formula, space group, case, method, result
In2TeS, Ima2, +1.2% biaxial strain in the (001) plane, r²SCAN, a-axis length 6.933 Å; b-axis lattice constant 8.480 Å; c-axis lattice parameter 8.240 Å; ρ 5.338 g/cm3; average nearest-neighbor distance 2.822 Å; distance from indium to the closest atom in its first coordination shell 2.504 Å
AgC2LiN2, "R-3m, No. 166", -, r²SCAN, lowest photon energy hν with α ≥ 10 μm⁻¹ 2.412 eV; 589 nm reflectivity 17.07 %; refractive index at 589 nm 2.408; 589 nm extinction coefficient 0.001; refractive index at 193 nm 1.854; 193 nm extinction coefficient 0.464